TlRe3Se5 in P-1 by HSE06 -> calculated band gap 0.78 eV
AgAuF4 in P4/mcc by r2SCAN -> calculated band gap 1.27 eV
NaBa2Nb3O10 in Amm2 by HSE06 -> calculated band gap 2.19 eV
GdZrAs in I4/mmm by r2SCAN -> calculated band gap 0.00 eV